- BaPdAl3 [I4mm]: DFT-r2SCAN ρλ product along the least favorable axis 20.3 ×10⁻¹⁶ Ω m²